Simulation summary

crystal & symmetry & system & method & remark & result \\
\hline
cubic Pd & Fm$\bar{3}$m, cubic & fully relaxed (111)[1$\bar{1}$0] shear deformation & r2SCAN meta-GGA & a lower, probably false magnetic state was set aside & volume change (at 14% shear strain) 0.4 %; volume change (at 15.8% shear strain) 0.5 %; volume change (at 16.6% shear strain) 0.5 %; volume change (at 17.5% shear strain) 0.5 %; volume change (at 19.2% shear strain) 0.6 %; volume change (at 21% shear strain) 0.7 % \\
B3 AlP & - & point defect $\mathrm{C_{Al}}$ & DD-RSH-CAM & a lower state may be missing; this method missed its lab check on levels & zero phonon line (hole capture at charge 0) 1.83 eV; relaxation energy (hole capture at charge 0) 0.23 eV; mean phonon energy (hole capture at charge 0) 46 meV; lower bound on the Huang Rhys factor (hole capture at charge 0) 5.1; classical barrier to nonradiative capture (hole capture at charge 0) 2.78 eV; emission peak if radiative (hole capture at charge 0) 1.60 eV \\
an O vacancy near the interface of amorphous SiO2 on amorphous InGaZnO4 (model 2) & - & 0.4 Å into the amorphous SiO2 from interface 1, total charge +2, reaction: H in the O vacancy + H on a nearby anion → the vacancy + H2 & HSE06 hybrid DFT & one path at one site in one model; not checked against measurements & reaction energy (final less initial state) 1.91 eV \\
amorphous SiO2 with 4.1 OH per nm² & - & reaction O-H* + MoCl5 → O-MoCl4* + HCl at a full inhibitor layer of butyltrihydroxysilane (bound by Si(nBu)(OH)3 + H* → SiC4H11O2* + H2O; 2.8 per nm²), 1.45 nm² cell & rev-vdW-DF2//r2SCAN+rVV10 & not checked against measurements; one patch of a glass that a learned potential made; the slab has a lower form & transition-state energy (relative to the separated reactants) 0.77 eV; activation barrier (from the adsorbed state) 1.69 eV; shift of the transition-state energy by the inhibitor (inhibited less uninhibited surface, each at its best site) 1.08 eV; reaction energy (from the separated reactants to the adsorbed products) 0.47 eV; reaction energy (from the separated reactants to the separated products) 0.27 eV \\
monoclinic Ga$_2$O$_3$ & - & point defect $\mathrm{As_{O}}$, defect charge -1, O site with CN = 3, host d(O–Ga) = 1.84–1.94 Å & r2SCAN meta-GGA & - & Bader charge of Ga (one atom 2.2 Å from the defect's centre) 1.57 e; Bader charge of Ga (mean over 2 atoms 2.3 Å from the defect's centre) 1.71 e; Bader charge of Ga (mean over 2 atoms 2.7 Å from the defect's centre) 1.87 e; Bader charge of O (mean over 3 atoms 2.8 Å from the defect's centre) -1.30 e; Bader charge of O (one atom 2.9 Å from the defect's centre) -1.31 e; Bader charge of O (one atom 3.0 Å from the defect's centre) -1.31 e \\
Heusler MgNi2In & Fm-3m & r2SCAN structure & r2SCAN+SOC + Boltzmann transport with a constant mean free path & the same calculation in r2SCAN missed its lab check; the mean Hall coefficient's sign depends on the scattering that is assumed & ordinary weak-field Hall coefficient at 295 K (negative if electron-like) 0.083 ×10⁻¹⁰ m³/C \\
gas-phase reaction TiCl3(NHtBu) → TiCl3 + NHtBu & - & - & a collision-limit estimate on r2SCAN-D4//PBE0-D3(BJ) & not checked against measurements & log10 of an upper bound on the high-pressure rate constant in s⁻¹ (200 °C) -17.1; log10 of an upper bound on the high-pressure rate constant in s⁻¹ (300 °C) -10.7; log10 of an upper bound on the high-pressure rate constant in s⁻¹ (400 °C) -6.2 \\
unsupported 6-cation-layer (001) slab cleaved from ferroelectric o-HfO$_2$ (Pca21) & - & polar axis c, 1×2 cell, with 2 × (OH⁻ added on the positive face and H⁺ added on the negative face), doped with 1 Ta for Hf and 1 N for O per 52 Å² cell, dopants in the middle layers & r2SCAN on r2SCAN+rVV10 geometries & not checked against measurements; sensitive to the arrangement of H; its sign can depend on which middle layer the dopants took & change on doping in the vacuum-level step (polarization's positive face minus polarization's negative face) -0.12 eV \\